First-principles data

r2SCAN molecular dynamics predicts that the recoil ejection of MoO from the surface of single layer of MoS₂, modified by S→O substitution at 0.7 per nm² (outward-normal kick to the whole MoO group incl. shared ligands, 5 Mo-S and 2 O-Mo bonds to the surface, Mo 1.63 Å below the highest atom, 1.40 nm² cell, 0 K, one trajectory, 19.47 eV recoil) has a restoring force on the MoO group at t = 9.29 fs of 13.18 eV/Å, a restoring force on the MoO group at t = 20.53 fs of 10.94 eV/Å, a restoring force on the MoO group at t = 34.41 fs of 0.62 eV/Å, a restoring force on the MoO group at t = 49.85 fs of 0.35 eV/Å, a restoring force on the MoO group at t = 65.53 fs of 0.84 eV/Å and a restoring force on the MoO group at t = 81.44 fs of 1.72 eV/Å.
r2SCAN+rVV10 on rescaled rev-vdW-DF2 geometries gives B diffusion from a deeper to a shallower site at Ni/Si-terminated NiSi(010) (b < a < c setting, B coverage 1.7 nm⁻², lowest-energy site ≤ 2.15 Å deep → lowest-energy surface site) (remark: not checked against measurements; a host atom moved far off its site; metastable, as a structure with a displaced host atom lies over 1 eV lower) an energy barrier for the entire pathway, neglecting zero-point vibrational energy of 0.46 eV.
r2SCAN-D4/SMD//B3LYP-D4 with no outer waters gives the aqueous-phase conversion of [Ru(C₂H₈N₂)₂(H₂O)₂]³⁺ to [Ru(C₂H₈N₂)₃]³⁺ by uptake of neutral C₂H₈N₂ and loss of 2 H₂O (ligand, in any protonation state: ethylenediamine) (remark: the same calculation in ωB97M-V/SMD missed its lab check; the method's mean absolute error on like measurements is 10.1 log units) a common logarithm of the equilibrium binding constant at 25 °C of 20.0.
PBEsol (partly with r2SCAN force constants) + T-matrix and Boltzmann transport gives the tantalum interstitial in wurtzite gallium nitride (+3 charge state, 1 × 10²⁰ defects per cm³, excluding scattering by free carriers, isotropic average) (remark: the same calculation in r2SCAN missed its lab check on dopants that give free carriers; the defect's scattering is probably a little low; rough, as a distortion around the defect is nearly unstable) a LTC at 300 K with a 20 nm boundary MFP of 11.8 W/(m K), a LTC at 300 K with a 100 nm boundary MFP of 20.1 W/(m K) and a LTC at 300 K with a 1000 nm boundary MFP of 28.8 W/(m K).
rev-vdW-DF2//r2SCAN+rVV10 predicts that the reaction TiCl4 → TiCl3* + Cl* (dissociative adsorption) on clean TiN(100) (surface supercell of 1.16 nm²) (remark: not checked against measurements) has a pre-reaction adsorption energy, negative when bound of -3.84 eV.
optB88-vdW//rev-vdW-DF2 predicts that atomic P adsorbed on Al-terminated NiAl(100) (remark: the same calculation in rev-vdW-DF2 missed its lab check) has a formation energy referenced to gas-phase PH₃ and H₂ of -2.00 eV.
r2SCAN+rVV10 gives 5-atom Zn nucleus on an Al(111) substrate (non-reacted adsorption configuration) (remark: this method missed its lab check; a larger cell may hold a lower, longer shape) an E_upright/heaped − E_flat of 0.40 eV.
PBEsol gives a 6-atom Zn cluster on θ-TaN(0001) with a full layer of NH in the sites of the next N (most stable configuration found, no reaction with the surface) (remark: the same calculation in r2SCAN+rVV10 missed its lab check; an idealized termination) an energy per atom to break the cluster up completely into isolated adatoms on the surface of 0.56 eV, an energy per atom relative to the bulk metal of 0.90 eV and an E_b/n relative to isolated gas-phase atoms (positive = bound) of 0.68 eV.